Calculated properties

Ti₅Si₃ (P6₃/mcm, no. 193), osmium at an interstitial site (Osᵢ) | PBEsol on r²SCAN geometries (remark: not checked against measurements; a lower, disordered structure isn't counted) | solution energy (against bulk Os): 1.81 eV
CoSi2 (Fm-3m), Cd on Si's site, rich limits set by the pure elements or spontaneous vacancies, ignoring other compounds | r2SCAN (remark: not checked against measurements) | solution energy (Co-rich, Cd from bulk Cd): 2.11 eV | solution energy (Si-rich, Cd from bulk Cd): 2.72 eV
silicon-rich hydrogenated amorphous silicon nitride (SiN:H) with 13% H (modelled as Si52N56H16), one HF molecule, at one cell's lowest site, centred 2.29 Å from the nearest atom of the undisturbed glass, closest contact H to N 1.62 Å | r²SCAN+rVV10 (remark: not checked against measurements; the glass is a bond-switching model; for the intact gas, which may also react with the glass) | solution energy (from the free gas, negative if bound): -0.80 eV | zero-point correction to the solution energy: 0.06 eV
TiAl₃ (I4/mmm, no. 139), potassium on the aluminum site (K_Al), most favorable crystallographically distinct site, rich conditions limited only by the pure elements or spontaneous vacancies, no other intermetallics or compounds included | PBEsol on r²SCAN geometries (remark: not checked against measurements) | solution energy (Ti-rich, K from bulk K): 4.12 eV | solution energy (Al-rich, K from bulk K): 4.66 eV
additional indium atom in the amorphous Ti₄₂Si₈N₅₀ matrix, atom relaxed after insertion at the largest voids, unweighted mean over sites | r2SCAN (remark: not checked against measurements; a learned potential made the glass) | solution energy (against bulk In): 1.09 eV
Mo₃Si (Pm3̄n, no. 223), silver on the silicon site (Ag_Si) | optB86b-vdW on r²SCAN geometries (remark: not checked against measurements) | solution energy (against bulk Ag and bulk Si): 2.55 eV
additional yttrium atom in the amorphous Ti₃₅Al₁₅N₅₀ matrix, atom relaxed after insertion at the largest voids, unweighted mean over sites | RPBE on r²SCAN geometries (remark: not checked against measurements; a learned potential made the glass; the glass settled further at some sites) | solution energy (against bulk Y): -0.93 eV
WN (Pm3̄m, no. 221), niobium on the tungsten site (Nb_W), chemical potentials bounded by the elemental phases or spontaneous vacancy formation, competing compounds not considered | r2SCAN (remark: not checked against measurements) | solution energy (W-rich, Nb from bulk Nb): -0.90 eV | solution energy (N-rich, Nb from bulk Nb): -1.86 eV
Ru₂Al₃ (I4/mmm, no. 139), potassium on the aluminum site (K_Al), most favorable crystallographically distinct site | optB86b-vdW on r²SCAN geometries (remark: not checked against measurements) | solution energy (against bulk K and bulk Al): 6.21 eV
V₂AlC (P6₃/mmc, no. 194), iron on the vanadium site (Fe_V) | r2SCAN (remark: not checked against measurements) | solution energy (against bulk Fe and bulk V): 1.58 eV
TaN (P6̄2m, no. 189), palladium on the tantalum site (Pd_Ta), most favorable crystallographically distinct site | PBEsol on r²SCAN geometries (remark: not checked against measurements; may not be converged with the cell's size) | solution energy (against bulk Pd and bulk Ta): 3.63 eV
additional cobalt atom in the amorphous TeO₂ matrix, net charge +1, Fermi energy at midgap, cell average over ground-state sites | r2SCAN (remark: not checked against measurements; a learned potential made the glass; charge or spin leaves the guest in some cells) | solution energy (against bulk Co): -0.06 eV | solution energy (against a free Co atom): -4.69 eV
an extra Ni atom in amorphous silicon oxycarbide with 9% C and no H, charge -1, Fermi level at mid-gap, mean over cells' lowest sites | HSE06 on r²SCAN geometries (remark: not checked against measurements; the glass is a bond-switching model) | solution energy (against a free Ni atom): -0.85 eV
Ni₃Si (Pm3̄m, no. 221), rhenium on the silicon site (Re_Si) | PBEsol on r²SCAN geometries (remark: not checked against measurements) | solution energy (against bulk Re and bulk Si): 2.46 eV
interstitial Ta in fluorinated silica glass (SiOF) containing 7% F, net charge +1, Fermi energy at midgap, cell average over ground-state sites | r²SCAN+rVV10 on r²SCAN geometries (remark: not checked against measurements; the glass is a bond-switching model) | solution energy (against bulk Ta): 3.74 eV | solution energy (against a free Ta atom): -4.56 eV
NiAl (Pm3̄m, no. 221), chromium on the aluminum site (Cr_Al), chemical potentials bounded by the elemental phases or spontaneous vacancy formation, competing compounds not considered | r2SCAN (remark: not checked against measurements) | solution energy (Ni-rich, Cr from bulk Cr): 0.26 eV | solution energy (Al-rich, Cr from bulk Cr): 1.32 eV
TiSi (Pnma, no. 62), rhodium at an interstitial site (Rhᵢ) | optB86b-vdW on r²SCAN geometries (remark: not checked against measurements) | solution energy (against bulk Rh): 2.62 eV
ZrSi2 (Cmcm), Ca on Zr's site | optB86b-vdW on r²SCAN geometries (remark: not checked against measurements) | solution energy (against bulk Ca and bulk Zr): 1.53 eV
Ti₃SiC₂ (P6₃/mmc, no. 194), calcium on the titanium site (Ca_Ti), most favorable crystallographically distinct site | r2SCAN (remark: not checked against measurements) | solution energy (against bulk Ca and bulk Ti): 2.96 eV
TiTaN₂ (I4₁/amd, no. 141), iron on the titanium site (Fe_Ti), alloy with ordered site occupancies | r2SCAN (remark: not checked against measurements) | solution energy (against bulk Fe and bulk Ti): 3.12 eV
VN (P6̄m2, no. 187), chromium on the vanadium site (Cr_V) | optB86b-vdW on r²SCAN geometries (remark: not checked against measurements) | solution energy (against bulk Cr and bulk V): 1.01 eV
additional cobalt atom in the amorphous Al₃O₃N matrix, net charge +2, Fermi energy at midgap, cell average over ground-state sites | PBEsol on r²SCAN geometries (remark: not checked against measurements; a learned potential made the glass; the glass settled further in some cells) | solution energy (against bulk Co): 2.79 eV | solution energy (against a free Co atom): -3.03 eV
Mo₂C (Pbcn, no. 60), S trapped at a vacancy of C, S adjacent to 6 Mo, relative to the defect-free crystal and gas-phase S₂, pure C as reservoir for the removed C | PBEsol on rescaled r²SCAN geometries (remark: not checked against measurements) | solution energy (without zero-point energy): 1.02 eV | solution energy (with zero-point energy from r2SCAN): 1.08 eV
single Ni impurity in OSG (SiCOH) with a CH3/Si ratio of 1, net charge +1, Fermi energy at midgap, cell average over ground-state sites | DD-PBE0 on r²SCAN geometries (remark: not checked against measurements; the glass is a bond-switching model) | solution energy (against a free Ni atom): -1.68 eV